Compound; Space group; Theory; Calculated Eg (direct) [eV]
NaS (sodium sulfide); C2/m, no. 12; r²SCAN; 1.769